DFT results

## atomic nitrogen adsorbed on ruthenium (0001) with CH₃ preadsorbed at 5.9 per nm², 1.02 nm² surface supercell
rev-vdW-DF2 results
remark: this method missed its lab check on clean surfaces
formation energy (reference species: NH₃(g), H₂(g)): -0.17 eV
weakening of adsorption relative to the clean surface (positive if weaker): 0.20 eV

## monoclinic ZrO₂ (space group P2₁/c), pair made of a Ta-for-Zr substitution and a Cl-for-O substitution (Ta_Zr–Cl_O), charge +1, spin 1/2, on the O site with 3 Zr at a mean 2.09 Å, about C1 symmetry, nucleus: Zr with 7 O at 2.04 to 2.25 Å, 3.34 Å from the atom with the most spin
PBEsol on HSE06 geometries results
remark: hardly checked against measurements for such a metal; the isotropic part is numerically unsure by about 3 MHz; the isotropic part lacks core polarization
isotropic component of the ⁹¹Zr hyperfine tensor: -12.2 MHz

## Ta2AlC (space group P63/mmc), In migration by the vacancy mechanism, on Al's site, paired with a vacancy of Al
optB86b-vdW on r2SCAN geometries results
remark: not checked against measurements
solute–vacancy binding enthalpy at 0 K (positive when the pair is bound): 0.11 eV

## Al-doped polar orthorhombic ZrO₂ (Pca2₁) with Al on 12.5% of cation sites and charge-compensating vacancies on 3.12% of O sites, Zr₂₈Al₄O₆₂ SQS supercell, one configuration, matched to the polar phase's (001) plane at +2% biaxial strain, own lowest-energy orientation
HSE06 on r2SCAN+rVV10 geometries results
remark: not checked against measurements; the best-oriented polar phase is strongly distorted
energy with respect to the monoclinic-phase film: 45.2 meV per formula unit

## a-GaZnO (Ga:Zn = 2:1), Ga atom (with a share of the trapped electrons; neighbours O at 1.87, 1.91 and 2.01 Å; nearest metal Ga at 2.43 Å; 1.79 Å from the defect) at an O vacancy (charge 0; the missing O was bonded to 2 Ga and 2 Zn; nearest metals Ga at 1.6 Å, Ga at 1.8 Å, Zn at 2.5 Å, Zn at 2.6 Å and Zn at 2.8 Å)
r²SCAN results
remark: a learned potential made the glass
increase in s-electron count within the atomic sphere relative to the same atom without the defect: 0.16

## short-circuited Pt(111)/wurtzite Al₀.₆₇Sc₀.₃₃N(0001)/Pt(111) capacitor, 8 cation planes, zigzag-chain ordering, coherently strained fcc Pt, abrupt single-domain, Ta-substituted first electrode plane at the top interface, P toward the top interface
LDA on r2SCAN+rVV10 geometries results
remark: not checked against measurements; an electrode reconstructed
modification-induced shift of the top electron barrier height relative to the unmodified interface: -0.38 eV

## H(ads) on RuAl(100) (Al termination, O precoverage 16.7 nm⁻²), 1.07 nm² surface supercell
rev-vdW-DF2 results
remark: the surface itself rearranges; the layer rearranges into a lower form than its reference; the layer has a lower arrangement that the search missed
closest H(ads)–Ru(surf) contact: 1.76 Å

## a-In₂O₃, O atom (bonded to 3 In at 1.99 to 2.11 Å), quenched sample no. 7, free of defects
r²SCAN results
remark: such values missed their lab check; a learned potential made the glass
¹⁷O quadrupole coupling constant (C_Q): 5.64 MHz
electric-field-gradient (EFG) asymmetry η: 0.44

## near-interface Si dangling bond with three C back-bonds at SiO₂ on both polar faces of 4H-SiC, in model 3, 0.6 Å into the 4H-SiC from interface 1, the Si face, (0001), of 4H-SiC against SiO2, total charge 0, reaction: Si• + HF → Si-F + H
HISS results
remark: one path at one site in one model; the released atom ends up bonded, not free; not checked against measurements
relative energy of the initial state (zero: separated neutral dangling bond and HF gas molecule): -0.14 eV
ETS relative to neutral DB + HF(g): 1.14 eV
energy of the final state with respect to the neutral dangling bond plus free HF: -3.03 eV

## a-GaZnO (Ga:Zn = 1:1), Zn atom (bonded to 3 O and 1 H; to 4 O without the defect; 1.67 Å from the defect) at interstitial H (charge -1; as H on metal; nearest metals Zn at 1.6 Å, Zn at 1.7 Å, Ga at 2.8 Å, Ga at 3.3 Å and Zn at 3.4 Å)
r²SCAN results
remark: not checked against measurements; a learned potential made the glass; usually not the lowest form at this charge; includes a lasting rearrangement of the glass; without the cell's charged background, about 0.2 eV higher per unit of positive charge; with the core hole its sign may differ
initial-state Zn 1s binding energy relative to the average for zinc in the defect-free film: 0.79 eV
Zn 1s binding energy shift in the initial-state approximation, relative to the same atom without the defect: -0.27 eV

## HfZrO4 (space group Pc), Ga on Hf's site next to N on O's site, polar orthorhombic phase, Hf and Zr in alternate (001) planes, charge +1, spin 1/2, on the O site with 2 Hf and 1 Zr at a mean 2.11 Å, about C1 symmetry, nucleus: Hf with 7 O at 2.08 to 2.30 Å, 3.07 Å from the atom with the most spin
PBEsol on HSE06 geometries results
remark: the isotropic part lacks core polarization
¹⁷⁷Hf isotropic hyperfine parameter a_iso: 24.9 MHz
axial part (A∥ − A_iso)/2 of the ¹⁷⁷Hf hyperfine tensor: 2.73 MHz

## a-InZnO (In:Zn = 2:1), Zn atom (bonded to 4 O; to 5 O without the defect; 2.36 Å from the defect) at an O vacancy holding one H (charge +1; as H on metal; the missing O was bonded to 3 In and 1 Zn; nearest metals In at 2.1 Å, Zn at 2.4 Å, In at 2.6 Å, In at 2.7 Å and In at 3.0 Å)
HSE06 on r2SCAN geometries results
remark: such values missed their lab check; a learned potential made the glass; includes a lasting rearrangement of the glass
nuclear quadrupole coupling constant C_Q of ⁶⁷Zn: 31.3 MHz